DFT results

Q: What does rev-vdW-DF2 give for CHCNCH(a) → CHNC(a) + CH(a) on the ruthenium (10-11) surface (remark: this method missed its lab check)?
A: The activation barrier from the adsorbed reactant is 0.69 eV.

Q: What does RPBE//rev-vdW-DF2 give for the loss of one Br atom from adsorbed MoBr4 to the Mo(110) surface, leaving MoBr3* and Br*, at an iodine precoverage of 5.3 atoms per nm² (periodic surface cell of 1.12 square nanometres) (remark: the layer rearranges into a higher form than its reference, and a lower one may exist; the barrier may be too high, as the path starts above the reactants' lowest state; the barrier may be too low, as DFT didn't follow the whole path)?
A: The activation barrier from the adsorbed reactant is 1.17 eV and the reverse activation barrier from the separately adsorbed products is 1.90 eV.

Task: estimate the RPBE//rev-vdW-DF2 result for CH2CCHCCH2(a) → CH2CCH(a) + CH2C(a), Al3Sc(111), Al/Sc termination.
Answer: activation barrier from the adsorbed reactant 1.18 eV

Task: estimate the RPBE//rev-vdW-DF2 result for the reaction Mo((CH3)3CN)2(N(CH3)2)2(NH)* → Mo((CH3)3CN)2(N(CH3)2)2* + NH* on Mo/N-terminated β-Mo2N(001).
Answer: activation barrier from the adsorbed reactant 0.48 eV

Q: What does RPBE//rev-vdW-DF2 give for the elementary step NH3* → NH2* + H* on EtCp-covered Ir(111) (1.2 EtCp nm⁻²) (periodic surface cell of 1.61 square nanometres)?
A: The activation barrier from the adsorbed reactant is 1.26 eV and the reverse activation barrier from the separately adsorbed products is 0.73 eV.

Task: estimate the r²SCAN+rVV10//rev-vdW-DF2 result for the reaction SiCl* → Cl* + Si* on Si-terminated NiSi2(111) (remark: the same calculation in rev-vdW-DF2 missed its lab check; the barrier may be too low, as DFT didn't follow the whole path).
Answer: activation barrier from the adsorbed reactant 0.38 eV

Q: What does RPBE//rev-vdW-DF2 give for the bond-breaking step that turns adsorbed AlH3 into adsorbed AlH2 plus hydrogen adatom on Al/Co-terminated CoAl(110)?
A: The activation barrier from the adsorbed reactant is 0.01 eV and the energy of the transition state relative to the gas-phase reactant is -3.10 eV.

Q: What does rev-vdW-DF2 give for the decomposition of surface-bound CH3N(CH2)NH2 to surface-bound CH3N(CH)NH2 and hydrogen adatom on Rh(111) (remark: this method missed its lab check)?
A: The activation barrier from the adsorbed reactant is 0.62 eV.

Task: estimate the optB88-vdW//rev-vdW-DF2 result for the dissociation of adsorbed SiHCH3 into adsorbed SiCH3 and adsorbed H on the Si-terminated (021) surface of C49-TiSi2 (indexed with a < c < b) (remark: the same calculation in rev-vdW-DF2 missed its lab check).
Answer: activation barrier from the adsorbed reactant 0.32 eV

Q: What does r²SCAN+rVV10//rev-vdW-DF2 give for the reaction MoHCp2* → MoCp2* + H* on Mo/Si-terminated tetragonal MoSi2(110) (remark: the same calculation in rev-vdW-DF2 missed its lab check)?
A: The activation barrier from the adsorbed reactant is 0.63 eV.

Q: What does optB88-vdW//rev-vdW-DF2 give for the decomposition of surface-bound SiI3 to surface-bound SiI2 and iodine adatom on Cu(111) (remark: the same calculation in rev-vdW-DF2 missed its lab check; the path may rise further; only an estimate, as no saddle converged; further bonds break past the saddle)?
A: The activation barrier from the adsorbed reactant is 0.00 eV.

Q: What does RPBE//rev-vdW-DF2 give for the reaction CH3C* → CH2C* + H* on Al-terminated Al3Ti(110)?
A: The activation barrier from the adsorbed reactant is 0.85 eV.

Task: estimate the rev-vdW-DF2 result for the reaction SiClF2* → SiF2* + Cl* on Co/Si-terminated CoSi(100) (remark: this method missed its lab check; the top lies below the separated reactants or products).
Answer: activation barrier from the adsorbed reactant 0.14 eV

Task: estimate the r²SCAN+rVV10//rev-vdW-DF2 result for the elementary step AlH3(N(CH3)3)* → AlH2(N(CH3)3)* + H* over the Al-terminated Al3Ta(110) slab (remark: the same calculation in rev-vdW-DF2 missed its lab check; the saddle is mainly another motion than the bond's breaking; the top lies below the separated reactants or products).
Answer: activation barrier from the adsorbed reactant 0.12 eV and energy of the transition state relative to the gas-phase reactant -1.71 eV

Task: estimate the optB88-vdW//rev-vdW-DF2 result for SiCl2N(CH3)2(a) → SiClN(CH3)2(a) + Cl(a) on the Si-terminated (10-12) face of NbSi2 (remark: the same calculation in rev-vdW-DF2 missed its lab check).
Answer: activation barrier from the adsorbed reactant 0.56 eV

Task: estimate the RPBE//rev-vdW-DF2 result for the reaction CH3NCH2* → CH2NCH2* + H* on Ni/Si-terminated NiSi(111).
Answer: activation barrier from the adsorbed reactant 1.10 eV and energy of the transition state relative to the gas-phase reactant -0.38 eV

Task: estimate the optB88-vdW//rev-vdW-DF2 result for *SiH2CH3 → *CH3 + *SiH2 on the Si-terminated (110) facet of Mo3Si (remark: the same calculation in rev-vdW-DF2 missed its lab check).
Answer: activation barrier from the adsorbed reactant 0.99 eV

Q: What does RPBE//rev-vdW-DF2 give for the bond-breaking step that turns adsorbed AlF2 into adsorbed AlF plus fluorine adatom on Al/Ni-terminated NiAl(110)?
A: The activation barrier from the adsorbed reactant is 0.75 eV.

Q: What does RPBE//rev-vdW-DF2 give for HBr* → Br* + H* on Al-terminated γ-TiAl(110)?
A: The activation barrier from the adsorbed reactant is 0.06 eV and the energy of the transition state relative to the gas-phase reactant is 0.04 eV.

Q: What does optB88-vdW//rev-vdW-DF2 give for the CO2* → CO* + O* step on the Ni-terminated δ-Ni2Si(100) slab (axes b < a < c) (remark: the same calculation in rev-vdW-DF2 missed its lab check)?
A: The activation barrier from the adsorbed reactant is 0.45 eV and the energy of the transition state relative to the gas-phase reactant is 0.07 eV.

Q: What does r²SCAN+rVV10//rev-vdW-DF2 give for dissociation of adsorbed CH2NH2 into CH2NH* and H* on Si-terminated t-WSi2(112) (tetragonal) (remark: the same calculation in rev-vdW-DF2 missed its lab check)?
A: The activation barrier from the adsorbed reactant is 1.09 eV.

Q: What does RPBE//rev-vdW-DF2 give for the reaction Ti(N(CH3)2)2* → Ti(N(CH3)2)* + N(CH3)2* on Si/Ti-terminated Ti5Si3(0001) (remark: its magnetic state may differ from rev-vdW-DF2's; the program warned about an electronic state)?
A: The activation barrier from the adsorbed reactant is 0.52 eV.

Q: What does RPBE//rev-vdW-DF2 give for the reaction Ta(N(CH3)2)4(NH)* → Ta(HN(CH3)2)(N(CH3)2)3N* on N-terminated ε-TaN(10-11)?
A: The activation barrier from the adsorbed reactant is 0.52 eV.

Q: What does r²SCAN+rVV10//rev-vdW-DF2 give for the splitting of adsorbed cyclo[CH(SiI)CHCHCHCH] into surface-bound cyclopentadienyl and SiI on the silicon-terminated (210) face of TiSi (lattice constants b < c < a) (remark: the same calculation in rev-vdW-DF2 missed its lab check; the saddle has no imaginary mode on a rigid slab; the saddle is mainly another motion than the bond's breaking)?
A: The activation barrier from the adsorbed reactant is 0.48 eV.